Calculated properties

Compound; Symmetry; System; Functional; Remark; Result
YLu3Cu4C4; Cmmm, no. 65; -; PBEsol; -; volume 15 Å³ per atom
Ge2Sn3ZnO6; P4mm, no. 99; at 0.5 GPa; r2SCAN; -; hole mass (harmonic mean over directions) 1.285 m_e
NiHgC6N6; Fm-3m, no. 225; -; SG4; without LO-TO splitting; highest zone-center phonon frequency 2284 cm⁻¹
Mn2CoPd3; Cmmm, no. 65; on the lattice of Mn2CoNi3; optB88-vdW; -; "density of states within about 0.2 eV of the Fermi level 1.330 states/eV per atom; spin polarisation near the Fermi level 27.50 %; largest spin moment on one atom 2.509 μB"